{"formula": "C16H9BCl4F2N2O", "sg": "P-1, No. 2", "xc": "r2SCAN+rVV10", "magnitude of e²qQ/h at the O site [MHz]": 10.4, "highest O NQR frequency [MHz]": 2.94}
{"formula": "VMn2F8", "sg": "I-42m, No. 121", "xc": "r2SCAN+U", "magnitude of e²qQ/h at the V site [MHz]": 20.8, "highest V NQR frequency [MHz]": 4.46}
{"formula": "NbTaO4", "sg": "P2/c, No. 13", "xc": "r2SCAN", "magnitude of e²qQ/h at the Nb site [MHz]": 65.6, "highest Nb NQR frequency [MHz]": 10.9}
{"formula": "Ru2CaSb2", "sg": "I4/mmm, No. 139", "xc": "r2SCAN", "magnitude of e²qQ/h at the Ru site [MHz]": 2.77, "highest Ru NQR frequency [MHz]": 0.830, "electric field gradient V_zz at Sb [×10²¹ V/m²]": 14.9, "η of the EFG at Sb": 0.00, "magnitude of e²qQ/h at the Sb site [MHz]": 195, "highest Sb NQR frequency [MHz]": 58.6}
{"formula": "C12H12CuN2O8", "sg": "P-1, No. 2", "xc": "r2SCAN+rVV10", "magnitude of e²qQ/h at the Cu site [MHz]": 80.4, "highest Cu NQR frequency [MHz]": 40.5}
{"formula": "RaSbO2Br", "sg": "Cmcm", "xc": "r2SCAN", "magnitude of e²qQ/h at the Br site [MHz]": 18.3, "highest Br NQR frequency [MHz]": 10.1}
{"formula": "Mg2Pt2ZnSi", "sg": "Ibam", "xc": "r2SCAN", "magnitude of e²qQ/h at the Zn site [MHz]": 2.27, "highest Zn NQR frequency [MHz]": 0.636, "electric field gradient V_zz at Si [×10²¹ V/m²]": -2.49, "η of the EFG at Si": 0.63}
{"formula": "CuNaRb2Br5", "sg": "Cmc21, No. 36", "xc": "r2SCAN+U+rVV10", "magnitude of e²qQ/h at the Cu site [MHz]": 68.6, "highest Cu NQR frequency [MHz]": 34.3}
{"formula": "CoScBN", "sg": "P4/nmm, No. 129", "xc": "r2SCAN", "magnitude of e²qQ/h at the Co site [MHz]": 42.3, "highest Co NQR frequency [MHz]": 9.06, "electric field gradient V_zz at B [×10²¹ V/m²]": -0.83, "η of the EFG at B": 0.00, "magnitude of e²qQ/h at the B site [MHz]": 0.813, "highest B NQR frequency [MHz]": 0.407}
{"formula": "ZrInLiS4", "sg": "Imma, No. 74", "xc": "r2SCAN", "magnitude of e²qQ/h at the In site [MHz]": 163, "highest In NQR frequency [MHz]": 27.0, "electric field gradient V_zz at Zr [×10²¹ V/m²]": 1.07, "η of the EFG at Zr": 0.08, "magnitude of e²qQ/h at the Zr site [MHz]": 4.57, "highest Zr NQR frequency [MHz]": 1.37}
{"formula": "VZr2S4", "sg": "C2/m, No. 12", "xc": "r2SCAN", "magnitude of e²qQ/h at the V site [MHz]": 2.02, "highest V NQR frequency [MHz]": 0.397}
{"formula": "In2Ag6Mg", "sg": "P42/mnm, No. 136", "xc": "r2SCAN", "magnitude of e²qQ/h at the In site [MHz]": 8.99, "highest In NQR frequency [MHz]": 1.50}